First-principles data

| Crystal | Space group | Case | Method | Remark | Result |
|---|---|---|---|---|---|
| Pd8InAl2 (100) | C2/m | 6.4 Å film | DFT-PBEsol | - | γ_surf 1.9 J m⁻² |
| Pb3S2Se | C2/c | As substituting for Se, 1 in 6 | DFT-PBEsol | doubtful | substitution energy 1.3 eV |
| HgGaTeI | - | point defect Ga_Te⁰ in a sheet, 36-atom cell | HLE16 | - | cell spin magnetic moment 1 μ_B; largest atomic spin magnetic moment 0.166 μ_B |
| CsSnS3 | - | thin film exposing the (110) face, about 7 Å thick, with Te for the outermost S | HISS | - | E_vac − E_CBM 3.0 eV |
| WIr5Al4 (101) | P4/mmm | 11.4 Å film | SG4 | - | DOS within ~0.2 eV of E_F 0.389 states/eV per atom |
| Hf4Zr3N8 | C2/m | point defect B_i⁰, 30-atom cell | DFT-PBEsol | - | DOS within ~0.4 eV of E_F 0.268 states/eV per atom |
| Zr5NbC6 | C2/m | - | PET-OMat-S (machine-learned potential) | - | G_VRH 161.2 GPa; aggregate Young's modulus Y (VRH) 392.3 GPa; Poisson's ratio (Hill) 0.217; aggregate compressional wave velocity V_P 8.130 km/s; polycrystalline transverse sound velocity 4.888 km/s; θ_D^el 689.1 K |
| InSbGeTe4 | R3m | freestanding sheet, 1 layer | SCAN | doubtful | IP 4.9 eV |